Computed values

| Crystal | Symmetry | Case | Functional | Result |
|---|---|---|---|---|
| trigonal AlAg2Co2As | P3m1, #156 | uniaxial [0001] strain of +4.5% | DFT-PBE | density of states within about 0.2 eV of the Fermi level 0.681 states/eV per atom; largest spin moment on one atom 0.000 μB; energy relative to the unstrained cell 4.870 meV/atom; uniaxial stress, positive in tension 2.300 GPa |
| trigonal Ga3PAs2 | P3m1, #156 | in the In3PAs2 lattice | DFT-PBE | mean distance to the nearest neighbour 2.617 Å; mean distance from the Ga site to its 4 nearest neighbours 2.647 Å |
| rhombohedral Zn4HgS5 | R3m, #160 | - | Stillinger-Weber (force field) | shear modulus (Hill average) 23.87 GPa; Young's modulus (Hill average) 65.12 GPa; elastic constant C11 111.8 GPa; elastic constant C12 61.08 GPa; elastic constant C13 63.25 GPa; elastic constant C33 122.0 GPa |
| monoclinic FeRbTe2 | C2/c, #15 | - | PET-OMat-S (machine-learned potential) | volume 35.7 Å³ per atom |
| CdI2-type hafnium(IV) selenide | - | biaxially strained by +1% in the (0001) plane, cell otherwise fixed | vdW-DF2 | mean electron effective mass 0.62 electron masses |
| orthorhombic PtPdZr2GeSi | Pmm2, #25 | - | PET-OMat-S (machine-learned potential) | shear modulus (Hill average) 57.79 GPa; Young's modulus (Hill average) 151.9 GPa; Poisson's ratio (Hill average) 0.314; longitudinal speed of sound in a polycrystal 5.051 km/s; transverse speed of sound in a polycrystal 2.630 km/s; elastic Debye temperature 326.3 K |
| tetragonal zirconium(IV) sulfide | P4_2/nmc, #137 | - | SevenNet-l3i5 (machine-learned potential) | lowest optical phonon at the zone centre (negative if imaginary) 55.22 cm⁻¹ |
| monoclinic Nb4TaHfN6 | Pm, #6 | uniaxial [010] strain of -3.6% | DFT-r2SCAN | volume 10.6 Å³ per atom |